Computed values

Formula  Symmetry  Case  Theory  Remark  Surface formation energy [J m⁻²]
TlLaMgTeO6  P4/nmm  (201) surface  r²SCAN+rVV10  -  1.14
cubic Li10RhIrPd8In12  F-43m  (110) face  r²SCAN+rVV10  -  1.10
hexagonal Be8BCl3F16  P6/m  (10-12) face  r²SCAN  -  0.33
monoclinic CaMgTeSe  P21/m  (10-1) face  r²SCAN+rVV10  -  0.41
hexagonal Hf3Nb4N8  P63/mmc  (10-10) face  r²SCAN  -  2.47
trigonal TlSc2S3  P-3m1  (0001) face  r²SCAN+rVV10  -  0.35
Ni20Sn3B6  Fm-3m  (311) surface, no spin  r²SCAN  -  2.13
K2Ge2O5  P21/c  (001) surface  r²SCAN  -  0.28
orthorhombic YZrPt2  Amm2  (010) face  r²SCAN  -  1.52
HfV2N3  Immm  (001) surface  r²SCAN  -  1.52
tetragonal La4O5Te  I-4m2  (001) face  r²SCAN  may be polar  1.63
Co3ZnB2  P6/mmm  (11-21) surface, no spin  r²SCAN  -  2.30
tetragonal PdSiTe2  I-42d  (101) face  r²SCAN  perhaps lowered by a distortion  0.14
trigonal Cs2Sc4O7  P-31m  (11-20) face  r²SCAN+rVV10  -  0.86
monoclinic Na6(BO4)(BO3)  P21  (012) face  r²SCAN  may be polar  0.63
Sb(SeO3)F3  P-1  (010) surface  r²SCAN+rVV10  -  0.08
Sr3MgCdSb2Te2  R3m  (10-17) surface  r²SCAN+rVV10  -  0.47
rhombohedral CuAlP2Se6  R3  (0001) face  r²SCAN+D4  -  0.14
tetragonal CuPb2Bi2  P4bm  (112) face  r²SCAN  perhaps lowered by a distortion  0.35
monoclinic Li12Nb2Sb2O15(O2)  Cm  (001) face  r²SCAN  -  0.88
zinc-blende ZnPo  -  (100) face  r²SCAN+rVV10  -  0.43
orthorhombic Ba16CaPt7O24  Amm2  (021) face  r²SCAN  may be polar  0.80
monoclinic Ta6S  -  (100) face  r²SCAN  -  2.24
rhombohedral NdAuS2  R-3m  (11-23) face  r²SCAN+rVV10  -  0.62
trigonal LiSbTe2  P-3m1  (10-11) face  r²SCAN+rVV10  may be polar  0.73
monoclinic Mg2As2O7  C2  (31-1) face  r²SCAN  may be polar  1.03
forsterite (Mg2SiO4)  Pnma  (100) surface  r²SCAN  -  1.20
full-Heusler Ru2TiSi  -  (331) face  r²SCAN  -  3.00
Nb9B2N8  P-6m2  (10-10) surface  r²SCAN  -  2.77
orthorhombic NaLiO  Pnma  (201) face  r²SCAN  -  0.58
Zn(SH)2  Fdd2  (100) surface  r²SCAN  -  0.33
tetragonal V3WRe4OsAl  I4/mmm  (114) face  r²SCAN  -  3.60